First-principles data

Calculations on europium thioaluminate (Fddd) with r2SCAN meta-GGA yield a mass density of 3.46 g/cm^3, a signed distance to the hull of all other phases (positive above) of -81 meV atom⁻¹ and an E_coh of 4.70 eV/atom.